With revM11, we obtain for K$_{3}$CuO$_{2}$ (Ibam) a computed band gap of 7.92 eV.
With r2SCAN meta-GGA, we obtain for HfTiN (P3m1) a D(E) averaged from about 0.2 eV below to about 0.2 eV above E$_{F}$ of 0.834 states/eV per atom, a ⟨v$_{F}$⟩ of 2.651 10⁵ m/s, a Drude plasma energy ħω_p averaged over directions of 3.912 eV, an in-plane Drude plasma frequency of 3.817 eV, a free-carrier plasma energy in the c direction of 4.096 eV and a mean ρ$_{0}$ × λ over crystal directions of 10.79 10⁻¹⁶ Ω m².
Calculations on HSbS2 (C2/m) with HSE06+D3(BJ) yield a conduction-band effective mass of 0.37 m_e.
With r²SCAN+SOC, we obtain for Ga$_{2}$S$_{2}$Te (Cc) a computed band gap of 2.10 eV.
Calculations on Ta$_{3}$PdZn$_{2}$ (P4/mmm) with DFT (PBEsol) (remark: without LO-TO splitting) yield a top zone-centre optical mode of 233 cm⁻¹.
Calculations on chalcopyrite ZnSnP2 (I-42d) with DFT (PBEsol) yield a cell volume per atom of 22.3 Å³ per atom.
Calculations on BaCa$_{2}$Zn (P4/mmm) with r²SCAN+SOC yield a D(E) averaged from about 0.2 eV below to about 0.2 eV above E$_{F}$ of 1.005 states/eV per atom and a ⟨v$_{F}$⟩ of 3.033 10⁵ m/s.
Calculations on V$_{3}$Zn (Cmmm) with SevenNet-l3i5 (machine-learned potential) (remark: without LO-TO splitting) yield a top zone-centre optical mode of 295 cm⁻¹.
Calculations on Hf$_{2}$CuNi (Amm2) (on the lattice of Hf2PtNi) with r2SCAN meta-GGA yield an average nearest-neighbor distance of 2.675 Å and an average distance from the Cu site to its 9 nearest neighbors of 2.727 Å.
Calculations on NaLiCdSnTe$_{4}$ (I-4) with DFT (PBEsol) (remark: doubtful: the cell and its end members may not have kept one structure) yield an enthalpy of mixing ΔH$_{mix}$ from the I-4 end members Na$_{2}$CdSnTe$_{4}$ and Li$_{2}$CdSnTe$_{4}$ of -1.349 meV atom⁻¹.
Calculations on Cd₆SSeTe₄ (P3m1) with rVV10 (remark: without LO-TO splitting) yield a top zone-centre optical mode of 175 cm⁻¹.
With PBEsol+SOC, we obtain for FeRuPt4 (Cmmm) a magnetic moment of 0.61 Bohr magnetons per atom.
When GaP0.5As0.5 (alloy, F-43m) is measured, the band gap is 2.05 eV. Calculations on Ga$_{2}$AsP (P-4m2) (3 + 3 superlattice) with HSE06 hybrid DFT yield a computed band gap of 2.00 eV.
In experiments on WSe2 (P63/mmc), the band gap is 1.2 eV (n-type). Calculations on 2H-WSe$_{2}$ (-0.5% uniaxial strain along [11-20]) with HSEsol yield a computed band gap of 1.44 eV.
With DFT (PBEsol), we obtain for CaCdH$_{2}$O$_{2}$F$_{2}$ (Pm) (remark: doubtful) a hole effective mass (harmonic mean over directions) of 2.305 m_e.
Calculations on Y$_{2}$O$_{2}$BrI (P4mm) (+4.5% shear strain between [110] and [001]) with HSE06+D3 yield a frequency of the lowest Γ-point optical mode (negative values denote imaginary frequencies) of 54.46 cm⁻¹.
Calculations on Mo3Sn (Pm-3n) (on the lattice of Mo3Al) with r²SCAN+rVV10 yield a computed band gap of 0.00 eV.
With DFT (PBEsol), we obtain for HfNb$_{2}$Mn$_{3}$ (P4/mmm) a polycrystalline transverse sound velocity of 2.886 km s⁻¹ and a θ$_{D}$ from the mean sound velocity of 396.9 K.
With SevenNet-0 (machine-learned potential), we obtain for In$_{3}$BAl$_{2}$Sb$_{6}$ (Pmm2) a frequency of the lowest Γ-point optical mode (negative values denote imaginary frequencies) of 28.17 cm⁻¹.
With WC, we obtain for YInSTe (R3m) a hole effective mass (harmonic mean over directions) of 0.310 m_e.
Calculations on chi-WCo$_{3}$ (-3% uniaxial strain along [0001]) with WC yield a magnetic moment of 0.00 Bohr magnetons per atom.
With DFT (PBEsol), we obtain for ReSn₂S₂Se₄ (P3m1) a D(E) averaged from about 0.2 eV below to about 0.2 eV above E$_{F}$ of 0.380 states/eV per atom.
Calculations on NbVAl$_{6}$ (P4/mmm) with DFT (PBEsol) yield a D(E) averaged from about 0.2 eV below to about 0.2 eV above E$_{F}$ of 0.202 states/eV per atom, a Hill shear modulus of 107.3 GPa, a Young's modulus E in the Hill approximation of 252.6 GPa, a C11 of 247.6 GPa, a C12 of 100.2 GPa and a C13 of 49.88 GPa.
Calculations on SrC$_{2}$N$_{2}$Se$_{2}$ (C2/c) (on the lattice of CaC2N2Se2) with GW (G0W0@r²SCAN) yield a computed band gap of 5.37 eV.
With HSE06 hybrid DFT, we obtain for GeZr2TiO8 (Cmm2) (on the lattice of HfZr2TiO8) an average nearest-neighbor distance of 1.971 Å and an average distance from the Ge site to its 6 nearest neighbors of 1.967 Å.
With r2SCAN meta-GGA, we obtain for SrAgSn3 (I4mm) a cell volume per atom of 28.1 Å³ per atom.
With DD-r²SCANH, we obtain for Ca$_{2}$ZnTe$_{3}$ (P-3m1) a computed band gap of 1.78 eV.
With r2SCAN meta-GGA, we obtain for AlInV2O8 (C2/m) (remark: doubtful) a hole effective mass (harmonic mean over directions) of 2.038 m_e.
Calculations on PdPt$_{2}$In$_{3}$ (P-3m1) with DFT (PBEsol) yield a longitudinal sound velocity v$_{l}$ (polycrystalline) of 3.568 km s⁻¹, a polycrystalline transverse sound velocity of 1.233 km s⁻¹ and a θ$_{D}$ from the mean sound velocity of 161.1 K.
Calculations on W3Te5S (Cm) with HSE06 hybrid DFT yield a computed direct gap E$_{g}$,dir of 1.478 eV.
Calculations on Mn6SSe2Te3 (Pm) with HSE06 hybrid DFT (remark: not the ground state) yield a maximum local spin moment of 4.557 μB.
With r²SCAN+rVV10, we obtain for Ga$_{2}$AlB$_{2}$N$_{5}$ (Imm2) (at 4 GPa) a frequency of the lowest Γ-point optical mode (negative values denote imaginary frequencies) of 157.2 cm⁻¹.